Simulation summary

Formula & Space group & Theory & Result & measured \\
\hline
Li$_3$GdS$_3$ & P$\bar{3}$1m & r²SCAN & density 3.34 g/cm^3; energy above the convex hull of competing phases 35 meV per atom; cohesive energy 4.31 eV per atom & - \\
Ca2SnS4 & Pnma & r²SCAN & density 2.89 g/cm^3; energy above the convex hull of competing phases 1 meV per atom; cohesive energy 4.36 eV per atom & density = 2.9256 g/cm³ (orthorhombic, calculated from X-ray cell) \\
NiCd$_4$Zn$_3$Sn$_8$Sb$_{16}$ & I$\bar{4}$ & r²SCAN+rVV10 & density 5.79 g/cm^3; energy above the convex hull of competing phases 38 meV per atom; cohesive energy 2.78 eV per atom; D(E$_F$) 0.16 per eV per atom & - \\
HfTa$_{63}$N$_{64}$ & Fm$\bar{3}$m & PBEsol & density 15.40 g/cm^3; energy above the convex hull of competing phases 294 meV per atom; D(E$_F$) 0.39 per eV per atom & - \\
Sc$_4$Te$_2$Se & R$\bar{3}$m & PBEsol & density 5.20 g/cm^3; energy above the convex hull of competing phases 154 meV per atom; D(E$_F$) 0.97 per eV per atom & - \\
LaBi$_3$Se$_6$ & P2$_1$/m & r²SCAN+rVV10 & density 7.38 g/cm^3; energy above the convex hull of competing phases 29 meV per atom; cohesive energy 3.70 eV per atom & - \\
bismuth & P6/mmm & r²SCAN & density 10.47 g/cm^3; cohesive energy 2.16 eV per atom; D(E$_F$) 0.557 per eV per atom & Bi (R-3m): density = 9747 kg/m³, cohesive energy = 207.1 kJ/mol (enthalpy of atomization at 298 K) \\
SrCa$_2$CdO$_4$ & Cmmm & r²SCAN+rVV10 & density 5.02 g/cm^3; energy above the convex hull of competing phases 33 meV per atom; cohesive energy 5.09 eV per atom & - \\
Mn3Ni & P-4m2 & r²SCAN & density 7.09 g/cm^3; energy above the convex hull of competing phases 33 meV per atom; cohesive energy 3.70 eV per atom; D(E$_F$) 0.69 per eV per atom & - \\
SnHgRb$_2$Te$_4$ & I$\bar{4}$2m & r²SCAN+rVV10 & density 5.80 g/cm^3; energy above the convex hull of competing phases -28 meV per atom; cohesive energy 2.69 eV per atom & - \\
BaLaAuS$_3$ & Cmcm & r²SCAN & density 6.04 g/cm^3; energy above the convex hull of competing phases 41 meV per atom; cohesive energy 4.91 eV per atom & - \\
Ag$_{16}$Hg$_7$NiSn$_8$Se$_8$S$_{24}$ & Cm & r²SCAN+rVV10 & density 5.83 g/cm^3; energy above the convex hull of competing phases 45 meV per atom; cohesive energy 3.16 eV per atom; D(E$_F$) 0.00 per eV per atom & - \\
magnesium oxide & F$\bar{4}$3m & r²SCAN & density 2.83 g/cm^3; cohesive energy 5.11 eV per atom & MgO (Fm-3m): cohesive energy = 1000 kJ/mol; MgO (periclase, Fm-3m): density = 3.6 g/cm³ (298 K) \\
Y2IrO6 & P321 & r²SCAN & density 6.36 g/cm^3; energy above the convex hull of competing phases 8 meV per atom; cohesive energy 6.10 eV per atom & - \\
Sc$_5$HfN$_5$ & Cm & r²SCAN & density 5.69 g/cm^3; energy above the convex hull of competing phases 13 meV per atom; cohesive energy 6.57 eV per atom; D(E$_F$) 0.25 per eV per atom & - \\
SrTa$_2$Sb$_2$O$_9$ & Fmm2 & r²SCAN & density 7.12 g/cm^3; energy above the convex hull of competing phases 34 meV per atom; cohesive energy 6.04 eV per atom & - \\
CdBeSi$_2$N$_4$ & I$\bar{4}$ & r²SCAN & density 4.80 g/cm^3; energy above the convex hull of competing phases 180 meV per atom; cohesive energy 5.06 eV per atom & - \\
rock-salt tantalum carbide & - & r²SCAN & density 14.43 g/cm^3; energy above the convex hull of competing phases -30 meV per atom; cohesive energy 8.44 eV per atom; D(E$_F$) 0.30 per eV per atom & density = 14.1 g/cm³, cohesive energy = 8.46 eV per atom (NaCl type) \\
KAgMg$_2$F$_6$ & P4/mmm & r²SCAN & density 4.19 g/cm^3; energy above the convex hull of competing phases 9 meV per atom; cohesive energy 4.41 eV per atom & - \\
LaPdSb$_2$ & P4/nmm & r²SCAN+rVV10 & density 7.93 g/cm^3; energy above the convex hull of competing phases 10 meV per atom; cohesive energy 4.56 eV per atom; D(E$_F$) 0.68 per eV per atom & - \\
ReGa$_{31}$Sb$_{24}$As$_8$ & Cm & r²SCAN+rVV10 & density 5.68 g/cm^3; energy above the convex hull of competing phases 60 meV per atom; cohesive energy 3.22 eV per atom & - \\
Pd2Al5 & P63/mmc & r²SCAN & density 5.19 g/cm^3; energy above the convex hull of competing phases 64 meV per atom; cohesive energy 4.25 eV per atom; D(E$_F$) 0.32 per eV per atom & - \\
Zn$_7$Mo$_6$O$_{24}$ & P$\bar{1}$ & r²SCAN+U & density 4.61 g/cm^3; energy above the convex hull of competing phases 65 meV per atom & - \\
CoMnO$_4$ & Pmc2$_1$ & r²SCAN+U+rVV10 & density 4.84 g/cm^3; energy above the convex hull of competing phases 145 meV per atom & - \\
TbSeBr & Pmmn & r²SCAN+rVV10 & density 5.72 g/cm^3; energy above the convex hull of competing phases 8 meV per atom & - \\
LaRh$_2$Al$_2$ & P4/nmm & r²SCAN & density 7.02 g/cm^3; energy above the convex hull of competing phases 43 meV per atom; cohesive energy 5.34 eV per atom; D(E$_F$) 0.46 per eV per atom & - \\
La$_4$Ge$_7$ & C222$_1$ & r²SCAN & density 6.51 g/cm^3; energy above the convex hull of competing phases 3 meV per atom; cohesive energy 4.73 eV per atom; D(E$_F$) 0.39 per eV per atom & - \\
Zn2Ga2O5 & Pbca & r²SCAN & density 6.04 g/cm^3; energy above the convex hull of competing phases 175 meV per atom; cohesive energy 4.29 eV per atom & - \\
Ca$_3$SnSe$_4$ & P4/mmm & r²SCAN+rVV10 & density 4.40 g/cm^3; energy above the convex hull of competing phases 22 meV per atom; cohesive energy 4.47 eV per atom & - \\
Mn$_2$Fe$_7$ & P$\bar{3}$m1 & r²SCAN & density 7.41 g/cm^3; D(E$_F$) 0.778 per eV per atom & - \\
LaPt2Zn9 & I41/amd & r²SCAN & density 9.62 g/cm^3; energy above the convex hull of competing phases -8 meV per atom; cohesive energy 2.86 eV per atom; D(E$_F$) 0.46 per eV per atom & - \\
Co$_6$Al$_{19}$ & C2/m & MS2 & density 4.05 g/cm^3; D(E$_F$) 0.28 per eV per atom & - \\